DFT results

We ran vdW-DF2 on F5VZn in C2/c and found that its largest on-site spin moment is 1.822 μB.
When the GeMoO4(110) surface in I41md (6.8 Å film) is calculated with MS1, the largest on-site spin moment is 0.000 μB.
We ran LMBJ on CuF4Sr in I4/mcm and found that its largest on-site spin moment is 0.869 μB.
When the NaO4PrTi(100) surface in P4/nmm (3.7 Å film) is calculated with HSE06 hybrid DFT, the largest on-site spin moment is 1.869 μB.
We ran r²SCAN+rVV10 on Mo on the Ti site (site 2 of 2) in La4O12Ti3 in R-3 (1 in 6) (remark: doubtful: differences from other cells or methods may come from unequal k-meshes, smearings or other settings) and found that its largest on-site spin moment is 1.033 μB.
When Cr on the Ge site in Ga2Ge2O7 in P21/c (1 in 8) is calculated with GGA-PBEsol (remark: doubtful: two programs disagree under PBEsol), the largest on-site spin moment is 1.487 μB.
We ran r²SCAN+rVV10+SOC on MnPtSe4 in P2/m and found that its largest on-site spin moment is 3.482 μB and its maximum magnitude of the site-projected orbital moment is 0.016 μB.
We ran HSE06 hybrid DFT on the (11-20) surface of KCrO2 in P63/mmc (6.1 Å film) (remark: not the ground state) and found that its largest on-site spin moment is 2.616 μB.